{"compound": "α-cristobalite SiO2(101) with 4.9 single silanols per nm²", "system": "reaction O-SiH(NMe2)2* + N2O → O-Si(NMe2)2(OH)* + N2 (oxidant's insertion; following O-H* + SiH(NMe2)3 → O-SiH(NMe2)2* + HNMe2; the grafted Si is bonded to one O of the surface), 1.63 nm² cell", "method": "transition-state theory on RPBE//r2SCAN+rVV10", "remark": "not checked against measurements", "base-10 logarithm of the per-site rate (s⁻¹, per free site) of barrier crossing from the gas at 1 Torr and 100 °C": -21.2, "base-10 logarithm of the per-site rate (s⁻¹, per free site) of barrier crossing from the gas at 1 Torr and 200 °C": -16.0, "base-10 logarithm of the per-site rate (s⁻¹, per free site) of barrier crossing from the gas at 1 Torr and 300 °C": -12.6, "base-10 logarithm of the per-site rate (s⁻¹, per free site) of barrier crossing from the gas at 1 Torr and 400 °C": -10.1}
{"compound": "otherwise H-saturated Si(001)(2×1)", "system": "reaction SiH3CH3(g) → SiH3* + CH3* (dissociative adsorption) at the two atoms of one dimer (bare Si and bare Si), 2.36 nm² cell", "method": "transition-state theory on HSE06-D3(BJ)//r2SCAN+rVV10 with a ωB97M-V cluster correction", "remark": "r2SCAN+rVV10 missed its lab check on barriers", "base-10 logarithm of the per-site rate (s⁻¹, per free site) of barrier crossing from the gas at 1 Torr and 400 °C": -4.7, "base-10 logarithm of the per-site rate (s⁻¹, per free site) of barrier crossing from the gas at 1 Torr and 600 °C": -3.1, "base-10 logarithm of the per-site rate (s⁻¹, per free site) of barrier crossing from the gas at 1 Torr and 800 °C": -2.0, "base-10 logarithm of the per-site rate (s⁻¹, per free site) of barrier crossing from the gas at 1 Torr and 1000 °C": -1.2, "log10 of the rate constant in s⁻¹ from the adsorbed state at 400 °C": 2.3, "log10 of the rate constant in s⁻¹ from the adsorbed state at 600 °C": 4.7}